DFT results

CaGeO3 (space group R-3c, rhombohedral) was studied in r²SCAN, where its total (electronic + ionic) dielectric constant equals 23.4. When CaGeO3 (phase not stated) is measured, the static permittivity is 8.9 (ceramic, at 10 GHz).
Within r2SCAN with independent particles and HSE06's gap, at long wavelengths, rhombohedral TiBaO3 (space group R3m, rhombohedral) is found to have an independent-particle birefringence Δn in the long-wavelength limit of 0.074 and a static refractive index in the independent-particle approximation of 2.21. In the lab, TiBaO3 (cubic) shows a refractive index of 2.42 (single crystal, above 130 C). In the lab, TiBaO3 (phase not stated) shows a size of the birefringence of 0.056 (single crystal, at 546 nm, flux-grown, ferroelectric phase).
ThCr2Si2-type Co2LaSi2 was studied in PBEsol, where its electrical resistivity at 300 K equals 18.2 uOhm cm.
ReAgCa2O6 (space group P2_1/c, monoclinic) (temperature: 300) was studied in Boltzmann equation in PET-MAD, on a structure that the potential relaxed and DFT didn't, where its off-diagonal share of the lattice thermal conductivity at room temperature in an MLIP-based BTE calculation equals 31 %, its fraction of the scattering of heat-carrying phonons arising from four-phonon (4ph) processes at room temperature in a Boltzmann transport calculation with a machine learning interatomic potential (MLIP) equals 11 % and its κ-weighted median phonon MFP (MLIP, BTE, 300 K) equals 4.7 nm.
Within r²SCAN, ScAgS2 (space group P3_121, trigonal) is found to have a heat of formation of -1.43 eV atom⁻¹.
Ca2Mg3Hg3 (space group P63/mcm) (no spin) was studied in r²SCAN, where its heat of formation equals -0.28 eV atom⁻¹.
K2NiF4-type ZrBa2S4 was studied in derived from perturbation theory for the dielectric response (r2SCAN), where its highest principal index of refraction equals 2.58 and its largest principal value of Z*(Zr) equals 7.75 e.
Ti3K5O6F5 (space group P2_1, monoclinic) was studied in r2SCAN+rVV10, where its cell volume per atom equals 14.0 Å³/atom.
Within r²SCAN, AlRbCs2F6 (space group Fm-3m, cubic) is found to have a heat of formation of -3.44 eV atom⁻¹.
Within r2SCAN+rVV10, In2MgTe4 (space group I-42m, tetragonal) (remark: without LO-TO splitting) is found to have a highest Γ-point phonon frequency of 258 cm⁻¹.
RbSbTe2 (space group R-3m, rhombohedral) was studied in HSE06, where its computed band-gap energy equals 1.18 eV.
RbCl3 (space group Pnnm, orthorhombic) was studied in r2SCAN+rVV10, where its cell volume per atom equals 30.5 Å³/atom.
Mg2LiSb (space group Fm-3m, cubic) was studied in r²SCAN, where its magnetic moment per atom equals 0.00 μB per atom.
Within PBEsol, Sn2La5Ca (space group I4/mmm, tetragonal) is found to have an Allen–Dynes logarithmic average frequency of 8.3 meV, an intrinsic London penetration depth of 81 nm, a clean-limit coherence length of 73 nm, a superconducting gap variation over the Fermi surface of 35 % and a product λ⟨ω²⟩ of EPC constant and mean square phonon frequency of 68 meV².
Within r²SCAN, MoPtAl (space group F-43m) is found to have a total solar absorptance of a smooth, flat surface of 47 %, a Q_LSP (−ε′/ε″) at 633 nm of 0.00, a 633 nm reflectivity of 54 % and a light transmittance τv of a layer of thickness 10 nm under daylight illumination of 12 %.
GeSbTe (space group P-3m1, trigonal) was studied in r2SCAN+rVV10, where its heat of formation equals -0.03 eV atom⁻¹.